Calculated properties

We ran HSE06 hybrid DFT on KRhGeSeS$_3$ (R$\bar{3}$, No. 148) and found that its calculated bandgap is 2.14 eV.